Calculated properties

Task: estimate the DFT (r2SCAN) result for a random alloy of Ta0.75Nb2.25Sn in Pm-3n.
Answer: volume 18.6 Å3/atom

Task: estimate the r2SCAN with HSE06 band edges result for V_{Se} in La3AgSiSe7 in P6_3 (Wyckoff position 6c at (0.11, 0.59, 0.72), growth conditions giving the defect its lowest formation energy) (remark: further charges may be stable).
Answer: charge-state +2 formation energy (E_F at the VB maximum) -0.61 eV, charge-state +1 formation energy (E_F at the VB maximum) 0.76 eV and charge-state 0 formation energy (E_F at the VB maximum) 1.60 eV

Q: What does DFT (r2SCAN) give for a (1 1 0)-oriented ScNb2Al4 surface in I4/mmm (Al termination above 2 Nb and, on the other side, ScAl2 termination above Al)?
A: The averaged surface energy E_surf is 1.89 J/m^2 and the mean surface stress (f_xx + f_yy)/2 (tension positive) is 2.4 N/m.

Q: What does r2SCAN with HSE06 band edges give for Co_{Sr} in Sr3BN3 in P4/mmm (Wyck. 1a, frac. coords. 0 0 0, most defect-favoring growth limit)?
A: The charge-state +3 formation energy (E_F at the VB maximum) is 2.09 eV, the charge-state +2 formation energy (E_F at the VB maximum) is 2.62 eV, the charge-state +1 formation energy (E_F at the VB maximum) is 2.35 eV, the charge-state 0 formation energy (E_F at the VB maximum) is 2.32 eV, the charge-state -1 formation energy (E_F at the VB maximum) is 3.46 eV and the charge-state -2 formation energy (E_F at the VB maximum) is 5.50 eV.

Task: estimate the DFT (r2SCAN) result for a (01-12)-oriented 12R-K2LiAlF6 surface (K termination above F).
Answer: occupied surface-state energy relative to the VBM 0.17 eV and isotropic part of the surface stress tensor (positive for tension) 0.3 N/m

Q: What does DFT (r2SCAN) give for Cr and Pd on each other's sites in Cr3PdN in P-4m2 (charge: 0)?
A: The site-exchange energy for two neighboring atoms is 2.18 eV.

Task: estimate the DFT (r2SCAN) result for a (0 0 1)-oriented HfZrO4 surface in P-1 (O termination above O and Zr).
Answer: outward relaxation of surface O atoms relative to the slab center -0.14 Å

Q: What does DFT (r2SCAN) give for a dilute Mn impurity in hcp Al (remark: it replaces Al)?
A: The enthalpy of solution from the pure element is -0.54 eV, the ΔV is -5.0 Å³ per solute atom and the magnetic moment of the solute atom is 3.5 Bohr magnetons.